Within r2SCAN, CdCa2Ba (space group Cmcm) is found to have a compression modulus of 18 GPa.

Within r²SCAN+D3(BJ), CuSc3O (space group P4/mbm) is found to have an atomic volume of 16 Å³/atom.

CrNi3As2 (space group Ibam) was studied in r²SCAN+rVV10, where its DOS within ~0.4 eV of EF equals 0.711 states/eV per atom, its spin polarization near the Fermi level equals -13.04 % and its largest atomic spin magnetic moment equals 2.395 μ_B.

Within HSE06, W2HfN3 (space group P21/m) is found to have an atomic volume of 10 Å³/atom.

TiTa6Nb2 (space group P-3m1) was studied in WC, where its DOS within ~0.2 eV of EF equals 1.434 states/eV per atom.

Within BEEF-vdW, BaMgAu2Zn (space group C2) is found to have a DOS within ~0.4 eV of EF of 0.462 states/eV per atom.

Zr2N2O (space group I4/mmm) ((100) plane strained biaxially by +3%, remaining dimensions unchanged) was studied in PBEsol, where its strain energy equals 32.71 meV atom⁻¹ and its mean in-plane stress σ∥ (positive = tensile) equals 9.615 GPa.

Within r2SCAN, In4HgAs4Se (space group R3m) is found to have a lattice parameter a of 4.328 angstrom, a lattice parameter c of 53.16 angstrom, a mass per unit volume of 5.999 g/cm^3 and an average nearest-neighbor distance of 2.624 angstrom.

C2H6Br5SeTa (space group Cmc21) was studied in vdW-DF-cx, where its atomic volume equals 19 Å³/atom.

Within r²SCAN+D3(BJ)-ATM, Ba2Si3O8 (space group P21) (ε_biax = -1.5% in the (001) plane) (remark: doubtful) is found to have a hole eff. mass (directional harmonic avg.) of 5.348 m_0.

Within r2SCAN, MnPt3Ni12 (space group P4/mmm) (on the lattice of MnCo3Ni12) is found to have a calculated E_gap of 0.0 eV.

CS2 (space group P42/mnm) (under 0.5 GPa) was studied in HSE06+D3, where its atomic volume equals 28 Å³/atom.

Cs2Ru4As3P (space group Amm2) was studied in PBEsol, where its calculated E_gap equals 0.0 eV.

ordered WSe1.25Te0.75 (space group P3m1) (ε_biax = -1% in the (0001) plane) was studied in r²SCAN+D3(BJ), where its lattice parameter a equals 3.350 angstrom, its lattice parameter c equals 27.07 angstrom, its mass per unit volume equals 9.547 g/cm^3, its average nearest-neighbor distance equals 2.577 angstrom, its shortest W–X distance (X in the first shell) equals 2.533 angstrom and its longest W–neighbour distance in the first coordination sphere equals 2.701 angstrom.

MnLi2SiSe4 (space group I-42m) was studied in r²SCANh, where its largest atomic spin magnetic moment equals 4.488 μ_B.

Within PBEsol, SiMnSe4 (space group C2/m) (remark: doubtful: it includes the strain energy of another functional's geometry) is found to have a ΔEf of -0.4 eV atom⁻¹.

Al2In2SrBaTe8 (space group P422) was studied in HSE06, where its ΔEf equals -1.0 eV atom⁻¹.

SnIr6Hf (space group P4/mmm) was studied in HSE06 (remark: doubtful: it includes the strain energy of another functional's geometry), where its ΔEf equals -0.6 eV atom⁻¹.

BiKF6 (space group R-3) was studied in PBEsol, where its compression modulus equals 13 GPa.

Co4SrBaO8 (space group P-31m) (with the lattice vectors of BaSrFe4O8) was studied in HSE06, where its largest atomic spin magnetic moment equals 3.084 μ_B.

Y4Ru2NiGa (space group R-3m) was studied in r2SCAN, where its DOS within ~0.2 eV of EF equals 0.575 states/eV per atom.

wolframite NbInO4 (ε_biax = -1% in the (001) plane) was studied in PET-MAD-S 1.6 (machine-learned potential), where its strain energy equals 2.072 meV atom⁻¹ and its mean in-plane stress σ∥ (positive = tensile) equals -2.788 GPa.

Cs2SeS2 (space group Cmc21) (uniaxial strain ε = -3% along [001]) was studied in SevenNet-0 (machine-learned potential), where its atomic volume equals 38 Å³/atom.

Zn4HgCdTe6 (space group P3m1) was studied in LAK, where its calculated minimum direct energy gap equals 0.922 eV.